First-principles data

compound	system	theory	remark	result
a-SiO2 with OH coverage of 4.1 nm⁻²	C atom (in CF2; bonded to 2 F, and to O and Si of the surface) of reacted CF2 (inserted into a surface Si-O bond), surface coverage 0.69 nm⁻²	r2SCAN ΔSCF on r2SCAN+rVV10 geometries	its lab check passed, but had no case like this; one small patch, and a learned potential made the glass; the surface is metastable, as it has a lower form; other products may be lower	binding energy Eb of the carbon 1s level with respect to the vacuum level of the surface without adsorbates (calibrated to one measured line) 296.12 eV
InGaZnO4 in a low-density amorphous state at 5.24 g/cm³	Ga atom (bonded to 4 O; 3.53 Å from the defect) at an O vacancy holding one H (charge +1; as H on metal; the missing O was bonded to 2 In and 2 Zn; nearest metals In at 2.2 Å, Zn at 2.3 Å, Zn at 3.2 Å, In at 3.3 Å and Ga at 3.5 Å)	DFT (r2SCAN)	such values missed their lab check; a learned potential made the glass; includes a lasting rearrangement of the glass	⁷¹Ga quadrupole coupling C_Q (eQV_zz/h) 16.9 MHz; ηQ 0.63